Simulation summary

formula  space group  system  functional  remark  result
α-cristobalite SiO2(101) slab bearing 4.9 single silanols (≡Si-OH) per square nanometer of surface  -  band of the bend of OH bonded to Si (mixed with the Si-O stretch of OH bonded to Si; motion of the slab's own bonds; 2 modes per cell) at the reacting site before the step O-H* + SiMe3(OMe) → O-SiMe2(OMe)* + CH4, supercell cross-section 1.6 nm²  PBEsol  not checked against measurements; rough, from few k-points  infrared intensity per cell, sum of the two in-plane polarizations 190 km/mol
missing Si atom close to the Si4O5N2/Si(001) heterointerface  -  site with 4 bonded Si neighbours, 2.1 Å into Si from interface 1  TASK  one site in one model; one charge is only metastable; the same calculation in HSE06 missed its lab check  (+2/+1) charge transition level above the Si VBM -0.53 eV; (-1/-2) charge transition level above the Si VBM 1.34 eV
monoclinic HfO2  P21/c  N on O's site next to N on O's site, on the O site with 4 Hf neighbours at a mean 2.20 Å and the O site with 4 Hf neighbours at a mean 2.20 Å, net spin 1 μB at charge -1 and 0 μB at charge -2, in a metastable form at charge -2  DD-r2SCAN  one charge is never the lowest (negative U); the pair isn't bound at some charges; such values missed their lab check  E(q = -1, Req of q = -2) − E(q = -1, Req of q = -1) 1.05 eV; HR factor, q = -1, starting at the q = -2 geometry 31; effective phonon energy at charge -1, -1/-2 configuration coordinate 28 meV; E(q = -2, Req of q = -1) − E(q = -2, Req of q = -2) 1.20 eV; HR factor, q = -2, starting at the q = -1 geometry 33; effective phonon energy at charge -2, -1/-2 configuration coordinate 31 meV
rutile GeO2  -  complex formed by As at the Ge position and N at the O position (As_Ge–N_O), charge +1, spin 1/2, about Cs symmetry, nucleus: N with 1 As at 1.88 Å and 2 Ge at 1.93 to 1.97 Å, part of the defect and with the most spin  DD-PBE0 on HSE06 geometries  -  ¹⁴N Fermi contact hyperfine constant 35.1 MHz; axial part b of the ¹⁴N hyperfine interaction (A∥ = a_iso + 2b) 42.5 MHz; ¹⁴N quadrupole coupling constant e²qQ/h 3.32 MHz; Voronoi spin population of the atom 0.893 electrons
a-Ga-Zn-O (cation ratio Ga:Zn = 1:1)  -  O atom (bonded to 1 Ga and 2 Zn; to 1 Ga and 3 Zn without the defect; 2.98 Å from the defect) at an O vacancy (charge +2; the missing O was bonded to 1 Ga and 2 Zn; nearest metals Ga at 2.3 Å, Zn at 2.4 Å, Zn at 2.9 Å, Ga at 2.9 Å and Ga at 3.1 Å)  r2SCAN  such values missed their lab check; a learned potential made the glass; the sign means little, as η is near 1  C_Q(¹⁷O) 3.65 MHz; electric-field-gradient (EFG) asymmetry η 0.93
β-Si3N4  -  Tc at the Si position (Tc_Si), charge -2, spin 1/2, about C1 symmetry, nucleus: Si with 4 N at 1.65 to 1.78 Å, 2.6 Å from the atom with the most spin  HSE06  the isotropic part lacks core polarization  isotropic hyperfine constant a(²⁹Si) -5.93 MHz; ²⁹Si anisotropic hyperfine parameter b (with A∥ = a + 2b) -1.17 MHz
wurtzite AlN  P63mc  Mg on Al's site next to Si on Al's site, charge +1, spin 1/2, about C1 symmetry, nucleus: Si with 4 N at 1.74 to 1.79 Å, part of the defect, 3.78 Å from the atom with the most spin  PBEsol on HSE06 geometries  the isotropic part lacks core polarization  isotropic hyperfine constant a(²⁹Si) 1.03 MHz; ²⁹Si anisotropic hyperfine parameter b (with A∥ = a + 2b) -0.15 MHz
reaction Al(CH3)2Cl* → Al(CH3)Cl* + CH3* on Al-terminated θ-CuAl2(001) precovered with 1.1 iPr-amd per nm²  -  1.83 nm² cell, iPr-amd: N,N'-diisopropylacetamidinate  RPBE//rev-vdW-DF2  -  activation barrier relative to the adsorbed reactant 0.52 eV; ETS − E(gas-phase reactant) 0.39 eV